Computed values

At the DFT (r2SCAN) level, SrLa2SnO6 (R-3) shows a conduction-band effective mass of 0.57 m_0. According to r2SCAN+rVV10, C10H11N3O2 (P-1) has a conduction-band effective mass of 9.40 m_0. According to r2SCAN+U, Ni2V2O7 (P21/c) has a conduction-band effective mass of 7.50 m_0. According to r2SCAN+rVV10, trisodium bismuthide (Na3Bi) (P-3c1) has a conduction-band effective mass of 0.05 m_0. According to r2SCAN+rVV10, LaIn3Se6 (P21/m) has a conduction-band effective mass of 0.14 m_0. According to r2SCAN+rVV10, LaAgBr4 (C2/m) has a conduction-band effective mass of 2.50 m_0. Measurements on BaO (phase not stated) find an electron mass of 0.86 m_e (500 to 700 K, polaron, Hall mobility). According to DFT (r2SCAN), NaCl-type baria has a conduction-band effective mass of 0.51 m_0. According to r2SCAN+rVV10, BeSb2F12 (P1) has a conduction-band effective mass of 0.90 m_0.